DFT results

LiGeCl$_{3}$ (R3c, No. 161), (10$\bar{1}$1) face / r²SCAN+rVV10 / surface energy: 0.25 J/m2
Tl2CoF4 (I4/mmm) / DFT (r2SCAN) / maximum atomic magnetic moment μ$_{max}$: 2.57 μ_B / saturation magnetic polarisation J$_{s}$: 0.00 T / ferromagnetic stabilization energy relative to the lowest competing magnetic order: -52 meV per magnetic atom